Simulation summary

Within r2SCAN meta-GGA, a neutral Ga vacancy in Cu2GaAlO4 (space group P-3m1) (32-atom cell) is found to have a net spin moment of the cell of 3 μB and a largest spin moment on one atom of 0.235 μB.
A neutral In vacancy in delafossite AgInO2 (space group R-3m) (28-atom cell) was studied in PW91 (remark: doubtful: the moment doesn't fit the electron count, so bands are partly filled on this k-mesh), where its net spin moment of the cell equals 1.12 μB and its largest spin moment on one atom equals 0.122 μB.
Within DFT (PBEsol), a neutral vacancy on the F sublattice (2-fold site) in Y3SiF5 (space group P-62m) (27 atoms per supercell) (remark: doubtful) is found to have a net spin moment of the cell of 0.334 μB and a largest spin moment on one atom of 0.064 μB.
Within r2SCAN meta-GGA, a neutral vacancy on the Ge sublattice (site 5 of 6) in Ge6Si (space group C2/m) (42 atoms per supercell) (remark: doubtful: the moment doesn't fit the electron count, so bands are partly filled on this k-mesh) is found to have a net spin moment of the cell of 0.646 μB and a largest spin moment on one atom of 0.087 μB.